Calculated properties

Formula; Case; Method; Remark; Result
amorphous HfO2 with 6.7 OH/nm²; "reaction [C5H7O2]* + MoCl5 → Cl* + [C5H7O2]MoCl4* at a full inhibitor layer of acetylacetone (enol) (bound by Hacac + OH* → C5H7O2* + H2O; 3.3 per nm²), less one molecule per cell,, lateral cell area: 1.19 nm²"; r2SCAN+rVV10; "its electronic state is in doubt; one patch of a glass that a learned potential made"; "Bader charge of the reacting Hf atom at the transition state 2.70 e; Bader charge of the reacting O atom at the transition state -1.16 e; Bader charge of the reacting Mo atom at the transition state 2.10 e; Bader charge of the reacting Cl atom at the transition state -0.75 e"
low-cristobalite SiO2(101) with 4.9 single silanol groups per square nanometre; "reaction O-Hf(NEt2)3* → O-Hf(NEt2)(NEtCHMe)* + HNEt2 (hydrogen transfer between ligands; following O-H* + Hf(NEt2)4 → O-Hf(NEt2)3* + HNEt2; the grafted Hf is bonded to one O and one OH of the surface), 1.63 nm² slab cell"; r2SCAN+rVV10; -; "Bader charge of the reacting Hf atom at the transition state 2.50 e; Bader charge of the reacting C atom at the transition state 0.00 e; Bader charge of the reacting H atom at the transition state 0.30 e; Bader charge of the reacting N atom at the transition state -1.23 e"